Task: estimate the optB88-vdW//rev-vdW-DF2 result for the elementary step HCOOH* ⟶ HCOO* + H* on a Rh(211) surface precovered with hexafluoroacetylacetonate at 1.7 nm⁻² (1.78 nm² cell, hfac: hexafluoroacetylacetonate) (remark: the same calculation in rev-vdW-DF2 missed its lab check on clean surfaces' barriers; the layer has a lower arrangement that the search missed; the search may have missed a lower arrangement of the layer).
Answer: reaction barrier measured from the adsorbed reactant 0.61 eV and activation barrier for the back reaction starting from separately adsorbed products 1.27 eV

Q: What does rev-vdW-DF2 give for the conversion of adsorbed Ir(cod) into adsorbed Ir(cyclo[CH2CH2CHCHCH2CHCHCH]) and adsorbed H on Ir(100) (cod: 1,5-cyclooctadiene) (remark: this method missed its lab check)?
A: The reaction barrier measured from the adsorbed reactant is 0.97 eV.

Q: What does rev-vdW-DF2 give for the elementary step MoF6* → MoF5* + F* on Al-covered Mo(321) with 5.4 preadsorbed Al atoms per nm² (slab area 1.11 × 10⁻¹⁴ cm² per cell) (remark: this method missed its lab check on clean surfaces' barriers)?
A: The reaction barrier measured from the adsorbed reactant is 0.02 eV and the apparent activation energy relative to the gas-phase reactant is -3.34 eV.